## Cs2Rb2K4PdPt3Te8 (P1)
DFT-r2SCAN results
mixing enthalpy with respect to C2 CsRbK₂Pt₂Te₄ and C2 CsRbK₂Pd₂Te₄: 0.890 meV atom⁻¹